DFT results

| compound | space group | theory | remark | net spin moment [Bohr magnetons per atom] |
|---|---|---|---|---|
| KBaMn<sub>4</sub>P<sub>4</sub> | Cmmm | r2SCAN | - | 0.00 |
| Y<sub>5</sub>Au<sub>2</sub> | C2/c | r2SCAN | - | 0.00 |
| Cu<sub>3</sub>Ge (copper germanide) | P6<sub>3</sub>/mmc | r2SCAN | - | 0.00 |
| LaCrSe<sub>3</sub> | Pnma | r2SCAN | - | 0.00 |
| NaIrF<sub>5</sub> | C2/c | r2SCAN | the magnetic order is undecided | 0.00 |
| BiAs (bismuth arsenide) | R3m | r²SCAN+rVV10 | - | 0.00 |
| Fe<sub>4</sub>O<sub>5</sub> | Cmcm | PBE0 | the magnetic order is undecided | 0.50 |
| RbNaPbO3 | P21/m | r²SCAN+rVV10 | - | 0.00 |
| GaSiO<sub>3</sub> | I4<sub>1</sub>/a | r2SCAN | - | 0.00 |
| TmAgS<sub>2</sub> | I4<sub>1</sub>md | HSE06+D3 | 4f moments left out | 0.00 |
| CaGaGe | P6<sub>3</sub>/mmc | r2SCAN | - | 0.00 |
| AgZnInSe3 | Cm | HSE06+D3 | - | 0.00 |
| K<sub>6</sub>Na<sub>2</sub>MnW<sub>6</sub>O<sub>24</sub>·12H<sub>2</sub>O | R-3m | r²SCAN+U+rVV10 | the magnetic order is undecided | 0.04 |
| In<sub>2</sub>O<sub>3</sub> (indium oxide) | Ima2 | HSE06 | - | 0.00 |
| Mn<sub>3</sub>(AsO<sub>4</sub>)<sub>2</sub> (manganese(II) arsenate) | P2<sub>1</sub>/c | r²SCAN+U | - | 0.00 |
| Li<sub>2</sub>MgZnN<sub>2</sub> | R3m | r2SCAN | - | 0.00 |